r²SCAN gives ErTmW₂N₆ (C2/c) an electron density of states mass of 3.7 m_e, an effective density of conduction states at 300 K of 1.8e+20 per cm³, a distance to the next conduction band of 0.00 eV, a hole mass of 1.1 m_e, a hole density of states mass of 1.7 m_e and an effective density of valence states at 300 K of 5.7e+19 per cm³.